Calculated properties

cubic sodium hexafluoroaluminate (Fm-3m)
functional: r2SCAN, of the electrons alone, at long wavelengths
double refraction: 0.000
refractive index (RI): 1.350
observed: Na3AlF6 (P21/c): refractive index 1.35 (at 5000 nm); Na3AlF6 (cryolite, monoclinic, P21/c): size of the birefringence 0.001 (at 589 nm, maximum birefringence)

cubic Cs2NaVCl6 (Fm-3m)
functional: r2SCAN+rVV10
formation energy: -2.13 eV/atom

trigonal cesium oxide (P-3m1)
functional: r2SCAN+rVV10, averaged at 300 K
average hole effective mass: 1.76 m_e

tetragonal HfZr2N3 (I4/mmm), wavelength: 633, thickness: 10
functional: r2SCAN
lowest principal plasma energy: 5.20 eV
transparency bandwidth above the lowest plasmon energy: 0.25 eV
power reflection coefficient at 633 nm: 90 %
plasmonic figure of merit −ε′/ε″ at 633 nm: 3.71
CIE 1976 lightness (L*): 95
CIELAB a*: -1